Simulation summary

rev-vdW-DF2 predicts that the Co(CH3N(CH3)CH2CHN(CH3)CH3) fragment adsorbed on the (110) surface of CoAl terminated by both aluminum and cobalt has a length of the C–C bond in the adsorbed state of 1.51 angstrom.